In₂SnS(110) slab [I4̄2d] by RPBE (remark: relaxed again to a volume 10% larger than its try's) -> energy of hydrogen adsorption with the revised Perdew–Burke–Ernzerhof (RPBE) functional 0.60 eV
Sm₂TlTe [Cmcm] by r2SCAN+rVV10 -> modulus of rigidity (G) 33 GPa, Young's modulus of elasticity 86 GPa
ordered Mg₀.₆Hg₀.₄Se [Imm2], neutral Se-site vacancy (V(Se)) by r2SCAN+rVV10 -> change in total supercell magnetisation on introducing a vacancy 0.00 Bohr magnetons
PbZrO4 [P2/c] by derived from HSE06, and from the study of self-trapping (r2SCAN, with the carrier's self-interaction removed), with any spin-orbit correction -> theoretical separation of the self-trapped hole level from the CBM (any SOC correction included in the gap) 1.88 eV
NaBa3NbO6 [R-3c] by DFT-HSE06 -> theoretical minimum vertical gap between the valence and conduction bands 4.64 eV, theoretical electronic band gap E_g with SOC included 4.64 eV
Li₂B₂Se₅(011) slab [Cmcm] by r2SCAN+rVV10 -> E_surf 0.21 J/m²
rhombohedral BiAlO₃ [R3c] by HSE06+D3 -> theoretical band-gap energy 4.10 eV
Bi₇ScV₂₄O₇₂ [C2] by DFT-r2SCAN -> volume 15.1 Å³ per atom